compound  space group  case  method  calculated paramagnetic-phase band gap from dynamical mean-field theory [eV]  largest dynamically screened local magnetic moment along a single axis in the paramagnetic phase (DMFT) [μB]  max. local √⟨m_z²⟩ (DMFT) [μB]
Co-Pt compound Co4Pt  I4/m  j: 1.26, double counting: fixed, bands: r2scan, kelvin: 600  r²SCAN+DMFT at 600 K with J = 1.26 eV and a fixed double counting, paramagnetic  0.0  1.10  1.768